Task: estimate the DFT (r2SCAN) result for a Ti3C(011) slab [Immm, orthorhombic].
Answer: work function Φ 3.51 eV

Task: estimate the hybrid DFT (HSE06) result for SiAs4Se8 [F-43m].
Answer: computed minimum direct energy gap 1.75 eV

Q: What does r2SCAN+U give for Co3Cu3Te2O12 [I2_13, cubic]?
A: The modulus of rigidity is 60 GPa and the E-modulus is 160 GPa.

Q: What does r2SCAN+rVV10 give for BaAgTeF [P4/nmm]?
A: The V/N is 24.5 Å³ per atom.